gas-phase dissociation MoMe6⁻ → MoMe5 + CH3⁻ | ωB97M-V//ωB97X-D3(BJ) (remark: not checked against measurements) | energy of dissociation at 0 K 2.86 eV
O vacancy with 2 added H atoms near the amorphous Al$_2$O$_3$/amorphous InGaZn$_4$O$_7$ interface, 0.2 Å into the amorphous InGaZn4O7 from interface 2 | HSE (remark: one site in one model; the passivant doesn't stay bonded at the defect) | total spin moment in charge state +4 0.00 Bohr magnetons
O vacancy binding two H atoms in amorphous In-Zn-O (In:Zn = 1:5), mean over sites | HISS (remark: a learned potential made the glass; not checked against measurements) | (0/2+) level's depth below the conduction band minimum -0.14 eV | E$_{CBM}$ − ε(+2/0), with any energy-lowering hop made in each charge state -0.16 eV
COH adsorbed on the Ni/Si termination of NiSi(111) | RPBE//rev-vdW-DF2 (remark: the same calculation in rev-vdW-DF2 missed its lab check) | ΔE$_f$ (vs. CH$_4$(g), H$_2$O(g), H$_2$(g)) 2.61 eV
gaseous TaCl5(AsH3), name: (arsine)pentachlorotantalum | ωB97X-D3(BJ) | shortest Ta–Cl bond length (central atom to ligand) 2.270 Å | longest Ta–Cl distance from the central atom to a ligand 2.334 Å | Ta–As separation 2.739 Å | As-Ta-Cl bond angle (min.) 78 deg | ∠(As–Ta–Cl)_max 177 deg | minimum bond angle θ(Cl–Ta–Cl) 89 deg
amorphous In-Ga-Zn-O (In:Ga:Zn = 4:1:1), H atom (of a hydroxyl; nearest O at 0.972 and 2.37 Å; its O has Ga at 1.96 Å (which has 4 O), In at 2.28 Å (5 O), In at 2.35 Å (5 O)) at interstitial H (charge +1; as a hydroxyl; nearest metals Ga at 2.4 Å, In at 2.7 Å, In at 2.7 Å, Ga at 2.9 Å and Ga at 3.1 Å) | r²SCAN (remark: such values missed their lab check, which had only other elements; a learned potential made the glass) | ²H quadrupolar coupling constant (C_Q) 0.283 MHz | electric-field-gradient (EFG) asymmetry η 0.05
acetylacetone (enol) adsorbed on chlorinated monoclinic HfO2(-111), with 2.3 terminal Cl and 6.9 bridging Cl per nm², coverage 0.76 per nm², intact | RPA+rSE@PBEsol//r2SCAN+rVV10 (remark: not checked against measurements) | adsorption energy (negative if bound) -0.55 eV
Al2O3 on GaN(0001), Al atom (bonded to 4 O at 1.86 to 2.05 Å; 1.7 Å from the defect's centre; 4.1 Å into the amorphous Al2O3 from the interface at the Ga face (0001) of GaN) at an O vacancy (charge 0; 3.6 Å into the amorphous Al2O3 from the interface at the Ga face (0001) of GaN) in a stack | r2SCAN ΔSCF on HSE06 geometries (remark: atoms' shifts narrowly missed their lab check; one small model of the interface; the glass has partly ordered; the frozen core made Al's shifts 12% off in test molecules) | Al 2p binding energy shift relative to the average inside the defect-free amorphous Al$_2$O$_3$ -0.99 eV
Mo((CH3)3CN)2(N(CH3)2)2 adsorbed on Mo/Si-terminated tetragonal MoSi2(110) | detailed balance with unit sticking on optB88-vdW//rev-vdW-DF2 (remark: the same calculation in rev-vdW-DF2 missed its lab check on binding energies) | desorption rate constant at 200 °C, log10(k/s⁻¹) -10.4 | desorption rate constant at 300 °C, log10(k/s⁻¹) -4.4 | desorption rate constant at 400 °C, log10(k/s⁻¹) -0.1
unimolecular decomposition of Mo(CF$_3$)F$_5$(g) to Mo(CF$_3$)F$_4$(g) and F(g) | r2SCAN-D4//ωB97X-D3(BJ) (remark: not checked against measurements) | BDE at 0 K 3.89 eV
the gas-phase dissociation HfO(OH) → HfO + OH | CCSD(T)//ωB97X-D3(BJ) (remark: not checked against measurements) | BDE at 0 K 4.59 eV
Rh_5/β-Si$_3$N$_4$(0001) (bare surface), lowest form found, unreacted with the surface | GGA-PBEsol (remark: the same calculation in r2SCAN+rVV10 missed its lab check; the surface is metastable, as it has a lower form; the flat form isn't level) | E$_b$/n relative to isolated adatoms (positive = attractive) 0.07 eV | adatom detachment energy (one atom, final state an isolated adatom) 0.23 eV | formation energy per atom relative to the bulk metal 0.73 eV | binding energy per atom relative to free atoms (positive = bound) 5.95 eV | energy to split into supported clusters of 3 and 2 atoms -0.33 eV